Computed values

YSc4 [I4/mmm], neutral Y vacancy, 25-atom cell by vdW-DF3-opt1 (remark: doubtful: the result may owe much to the strain of another method's geometry) -> D(E) averaged from about 0.4 eV below to about 0.4 eV above EF 1.922 states/eV per atom
Nb₃Ti₄ [No. 11], Ti_Nb[0] center (site 2 of 3), cell size N_atoms = 28 by mBEEF -> D(E) averaged from about 0.4 eV below to about 0.4 eV above EF 1.510 states/eV per atom
palladium silicide [No. 157], Cu_Pd center (4-fold site), site fraction 1/18 by HSEsol -> D(E) averaged from about 0.4 eV below to about 0.4 eV above EF 0.137 states/eV per atom
AlB2-type titanium diboride [No. 191], Pt_Ti center, site fraction 1/8 by PBEsol -> D(E) averaged from about 0.4 eV below to about 0.4 eV above EF 0.200 states/eV per atom
AlNb₃V₈ [No. 156] by r²SCAN -> D(E) averaged from about 0.4 eV below to about 0.4 eV above EF 1.098 states/eV per atom
1T-vanadium ditelluride [No. 164], Sb_V center, site fraction 1/9 by r²SCAN+D3(BJ) -> D(E) averaged from about 0.4 eV below to about 0.4 eV above EF 0.638 states/eV per atom, spin polarization near EF 47.57 %, net μ_spin per cell 11.97 Bohr magnetons, largest local magnetic moment (spin contribution) 1.832 Bohr magnetons
L12 Au₃Cu, Mn_Cu center, with 25% manganese by LDA -> D(E) averaged from about 0.4 eV below to about 0.4 eV above EF 0.374 states/eV per atom, spin polarization near EF -26.87 %, net μ_spin per cell 4.551 Bohr magnetons, largest local magnetic moment (spin contribution) 3.905 Bohr magnetons
Cu₃GeTe₄ [No. 121], Va_Cu[0] center (site 1 of 2), cell size N_atoms = 32 by PBEsol -> D(E) averaged from about 0.4 eV below to about 0.4 eV above EF 0.471 states/eV per atom
rock-salt lanthanum monotelluride [No. 225] by rev-vdW-DF2 -> D(E) averaged from about 0.4 eV below to about 0.4 eV above EF 0.554 states/eV per atom, GH 19.63 GPa, Young's modulus E in the Hill approximation 53.03 GPa, C11 149.5 GPa, C12 13.87 GPa, C44 5.57 GPa
CrB-type niobium monoboride, Zn_Nb center, site fraction 1/14 by r²SCAN+SOC -> D(E) averaged from about 0.4 eV below to about 0.4 eV above EF 0.257 states/eV per atom
Ge₂NiRuTi₂ [No. 31], In_Ge center (next to 1 Ni, 3 Ru and 5 Ti), site fraction 1/8 by r²SCAN+SOC -> D(E) averaged from about 0.4 eV below to about 0.4 eV above EF 0.651 states/eV per atom
Mo2Ir3Rh3 [P-6m2], neutral N interstitial, 24-atom cell by HISS -> D(E) averaged from about 0.4 eV below to about 0.4 eV above EF 0.510 states/eV per atom
L12 titanium trialuminide, Pt_Al center, site fraction 1/24 by PBEsol -> D(E) averaged from about 0.4 eV below to about 0.4 eV above EF 0.501 states/eV per atom
CoRhRu [No. 107], Co_Rh[0] center, cell size N_atoms = 27 by r²SCAN -> D(E) averaged from about 0.4 eV below to about 0.4 eV above EF 1.186 states/eV per atom, spin polarization near EF -8.22 %, net μ_spin per cell 21.8 Bohr magnetons, largest local magnetic moment (spin contribution) 1.980 Bohr magnetons
moncheite (platinum ditelluride), Pb_Pt center, site fraction 1/9 by r²SCAN -> D(E) averaged from about 0.4 eV below to about 0.4 eV above EF 0.379 states/eV per atom
dihafnium silicide [No. 140], Na_Si center, site fraction 1/8 by r²SCAN -> D(E) averaged from about 0.4 eV below to about 0.4 eV above EF 0.489 states/eV per atom
Sr3Mg9Zn2 [Immm], neutral Mg-on-Zn antisite, 42-atom cell by HSE12s -> D(E) averaged from about 0.4 eV below to about 0.4 eV above EF 0.512 states/eV per atom
AsNbTe [No. 12] by LDA -> D(E) averaged from about 0.4 eV below to about 0.4 eV above EF 0.654 states/eV per atom
Ba4ZnAl [P4/mmm], neutral Zn vacancy, 24-atom cell by HSE06 -> D(E) averaged from about 0.4 eV below to about 0.4 eV above EF 0.865 states/eV per atom
IrV₃Zr₂ [No. 194], Va_Zr[0] center, cell size N_atoms = 36 by r²SCAN+D3(BJ) -> D(E) averaged from about 0.4 eV below to about 0.4 eV above EF 1.074 states/eV per atom
AgAl₂Mn [No. 123], Mn_Ag[0] center, cell size N_atoms = 32 by PBEsol -> D(E) averaged from about 0.4 eV below to about 0.4 eV above EF 0.499 states/eV per atom, spin polarization near EF -33.51 %, net μ_spin per cell 17.94 Bohr magnetons, largest local magnetic moment (spin contribution) 2.461 Bohr magnetons
MgRhZr [No. 129] by PBEsol -> D(E) averaged from about 0.4 eV below to about 0.4 eV above EF 0.596 states/eV per atom
Mg4YCu2 [R-3m] by r²SCAN -> D(E) averaged from about 0.4 eV below to about 0.4 eV above EF 0.352 states/eV per atom
Se₄TaW [No. 51], Va_W[0] center, cell size N_atoms = 24 by rVV10 (remark: doubtful: the cells may differ in a second way, such as a distortion that only some of them made, so their differences needn't come from the stated change) -> D(E) averaged from about 0.4 eV below to about 0.4 eV above EF 0.456 states/eV per atom